DFT results

| compound | symmetry | case | method | mean atomic volume [Å3/atom] |
|---|---|---|---|---|
| AlAgSeS | I2₁2₁2₁ | biaxial ε∥ = -1%, (001) plane | GGA-PBE | 23.2 |
| W2SSe3 | P-6m2 | -3% uniaxial strain along [11-20] | PET-MAD-S 1.6+D3(BJ) (machine-learned potential) | 19.6 |
| Cu₃AsSe₃ | R3c | - | SevenNet-l3i5+D3(BJ) (machine-learned potential) | 18.7 |
| SnGe₅N₈ | R3̄m | biaxial ε∥ = -2.4%, (112̄0) plane | r²SCAN | 10.1 |